Calculations on cubic Pt6VMg [No. 225] with DFT-r2SCAN yield a mean surface energy of the equilibrium shape of 1.98 J/m², a share of the equilibrium shape on its main form of face of 58 %, a flatness of the equilibrium shape of 1, an elongation of the equilibrium shape of 1, a sphericity of the equilibrium shape of 0.94 and a formation energy of a 5 nm particle of -0.366 eV per atom.

With DFT-r2SCAN, we obtain for orthorhombic CoMnSc [No. 74] a bulk modulus of 106 GPa.

Calculations on rhombohedral Mo3N4 [No. 166] with DFT-r2SCAN yield a volume of 9.7 Å³ per atom.

Calculations on LiCo14Ni6 [P-3m1] with DFT-r2SCAN (remark: the magnetic order is undecided) yield a largest atomic moment of 1.93 μB, a magnetisation of 1.52 T, a size of the spin polarisation at Fermi level of 54 % and a lead of parallel spins over the best other order of 0.0 meV per magnetic atom.

With r2SCAN+U, we obtain for a neutral Vac_{O} center in delafossite FeAgO2 [No. 166] (O-rich) a formation energy of 3.93 eV.

With r2SCAN+rVV10, we obtain for monoclinic Ti3InS6 [No. 12] a formation energy of -1.41 eV per atom.

With the study of doping limits (r2SCAN+rVV10, against HSE06's band edges), we obtain for monoclinic Cs2SiSb2 [No. 15] a p-type doping limit above the valence-band top of -0.70 eV and a n-type doping limit below the conduction-band bottom of -0.38 eV.

With r2SCAN+U+rVV10, we obtain for monoclinic Mn3O8Te2 [No. 5] a density of 5.18 g/cm³.

Calculations on a dilute Ga solute in TaGe2 [Pnma] with DFT (LDA) yield a heat of solution of Ga of 0.57 eV, a heat of solution of Ga at saturation of 0.65 eV, a change of volume by one atom of Ga of 1.1 Å³ and an excess of the heat at saturation over that from the element of 0.08 eV.

With r2SCAN+rVV10, we obtain for the (10-11) face of trigonal SiO2 [No. 152] a surface energy of 1.37 J/m². When it is measured, the surface energy is 0.5 J/m² (quartz, single crystal, (10-11) face).

With DFT-r2SCAN, we obtain for trigonal GaNi2Ge2 [No. 156] a net magnetic moment of 0.00 μB per atom.

Calculations on Ra4Hg4As [P-3m1] with r2SCAN+D4 yield a formation energy of -0.60 eV per atom.

With DFT-HSE06, we obtain for BiScO2(OH)2 [Cm] a calculated least direct gap of 3.32 eV.

With DFT-r2SCAN, we obtain for monoclinic WZr4C5 [No. 12] a formation energy of -0.79 eV per atom.

With DFT-HSE06, we obtain for KInGe4Se9S [C2] a calculated band gap of 2.71 eV.

With r2SCAN+rVV10, we obtain for rhombohedral Th6BeSr6F30 [No. 148] a density of 6.55 g/cm³, an energy above competing phases of 37 meV/atom and a cohesive energy of 5.98 eV/atom.

Calculations on trigonal Al2InF9 [No. 150] with DFT-r2SCAN yield a shear modulus of 43 GPa and a Young's modulus of 84 GPa.

With r2SCAN+U, we obtain for CuTa16Mo7O48 [P1] a shear modulus of 61 GPa and a Young's modulus of 156 GPa.

Calculations on trigonal Ag20Co18Ge3 [No. 147] with DFT-r2SCAN yield a density of 9.67 g/cm³, an energy above competing phases of 90 meV/atom, a cohesive energy of 3.68 eV/atom and a states at Fermi level of 0.46 per eV per atom.

With DFT-r2SCAN, we obtain for monoclinic HfC2O6 [No. 14] a formation energy of -2.16 eV per atom.

Calculations on monoclinic CaMo2SiO12P2 [No. 15] with rev-vdW-DF2 yield a volume of 13.6 Å³ per atom.

Calculations on orthorhombic ZrInCuS3 [No. 63] with DFT-HSE06 yield a calculated least direct gap of 1.15 eV and a calculated band gap with spin-orbit coupling of 1.14 eV.

Calculations on monoclinic V2ZnTeO8 [No. 14] with r2SCAN+U yield a formation energy of -1.87 eV per atom.

Calculations on Tl3AsSe3 [R3m] with DFT-HSE06 yield a calculated least direct gap of 1.02 eV. In experiments on it, the band gap is 1.3 eV.